DFT-r2SCAN predicts that PtCoLa<sub>4</sub> [C2/c] has an electrons per atom (filled shells, La 5d) of 2.2, a band centre from the Fermi level (filled shells, La 5d) of -1.77 eV, an electrons per atom (filled shells, La 4f) of 0.2, a band centre from the Fermi level (filled shells, La 4f) of -1.79 eV, an electrons per atom (filled shells, Co 3d) of 7.9 and a band centre from the Fermi level (filled shells, Co 3d) of -1.88 eV. DFT-r2SCAN gives Ba<sub>2</sub>H<sub>3</sub>I [P-3m1] an electrons per atom (filled shells, Ba 5p) of 6.0, a band centre from the valence band top (filled shells, Ba 5p) of -12.73 eV, an electrons per atom (filled shells, H 1s) of 1.6, a band centre from the valence band top (filled shells, H 1s) of -1.90 eV, an electrons per atom (filled shells, I 5p) of 5.7 and a band centre from the valence band top (filled shells, I 5p) of -3.07 eV. DFT-r2SCAN gives BaMo<sub>2</sub>O<sub>11</sub>Se<sub>2</sub> [Cmc2<sub>1</sub>] an electrons per atom (filled shells, O 2p) of 4.8 and a band centre from the valence band top (filled shells, O 2p) of -2.30 eV. DFT-r2SCAN predicts that ZnNi<sub>7</sub>P<sub>2</sub> [I4/mmm] has an electrons per atom (filled shells, Ni 3d) of 8.9, a band centre from the Fermi level (filled shells, Ni 3d) of -2.16 eV, an electrons per atom (filled shells, Zn 3d) of 10, a band centre from the Fermi level (filled shells, Zn 3d) of -7.04 eV, an electrons per atom (filled shells, P 3p) of 3.9 and a band centre from the Fermi level (filled shells, P 3p) of -5.83 eV. DFT-r2SCAN predicts that MoSmO<sub>4</sub>F [P2<sub>1</sub>/c] has an electrons per atom (filled shells, F 2p) of 5.6 and a band centre from the valence band top (filled shells, F 2p) of -2.17 eV. DFT-r2SCAN predicts that Zn<sub>2</sub>Pt<sub>2</sub>Sr [P4/nmm] has an electrons per atom (filled shells, Pt 5d) of 9.4, a band centre from the Fermi level (filled shells, Pt 5d) of -3.11 eV, an electrons per atom (filled shells, Zn 3d) of 10 and a band centre from the Fermi level (filled shells, Zn 3d) of -7.29 eV. DFT-r2SCAN gives ZnLaCa<sub>2</sub> [P4mm] an electrons per atom (filled shells, La 5d) of 2.8, a band centre from the Fermi level (filled shells, La 5d) of -1.10 eV, an electrons per atom (filled shells, La 4f) of 0.1, a band centre from the Fermi level (filled shells, La 4f) of -0.75 eV, an electrons per atom (filled shells, Zn 3d) of 10 and a band centre from the Fermi level (filled shells, Zn 3d) of -7.13 eV. DFT-r2SCAN predicts that In<sub>5</sub>Au<sub>3</sub>Yb<sub>2</sub> [Cmc2<sub>1</sub>] has an electrons per atom (filled shells, In 5s) of 1.1, a band centre from the Fermi level (filled shells, In 5s) of -5.70 eV, an electrons per atom (filled shells, In 5p) of 2.1 and a band centre from the Fermi level (filled shells, In 5p) of -3.17 eV. r²SCAN+rVV10 predicts that C5H10Cl2CuN4 [P-1] has an electrons per atom (filled shells, Cu 3d) of 9.3, a band centre from the valence band top (filled shells, Cu 3d) of -2.10 eV, an electrons per atom (filled shells, C 2p) of 2.8, a band centre from the valence band top (filled shells, C 2p) of -4.45 eV, an electrons per atom (filled shells, N 2p) of 3.0 and a band centre from the valence band top (filled shells, N 2p) of -4.89 eV. DFT-r2SCAN gives Hf2Rh2In [P4/mbm] an electrons per atom (filled shells, Hf 5d) of 2.9, a band centre from the Fermi level (filled shells, Hf 5d) of -2.68 eV, an electrons per atom (filled shells, Rh 4d) of 8.3, a band centre from the Fermi level (filled shells, Rh 4d) of -2.89 eV, an electrons per atom (filled shells, In 5s) of 1.1 and a band centre from the Fermi level (filled shells, In 5s) of -6.15 eV. DFT-r2SCAN predicts that BaAg2In9 [P6/mmm] has an electrons per atom (filled shells, In 5p) of 2.0 and a band centre from the Fermi level (filled shells, In 5p) of -3.27 eV. DFT-r2SCAN predicts that Pd<sub>2</sub>YBa<sub>3</sub>O<sub>9</sub> [P6<sub>3</sub>/mmc] has an electrons per atom (filled shells, O 2p) of 5.0 and a band centre from the Fermi level (filled shells, O 2p) of -2.13 eV.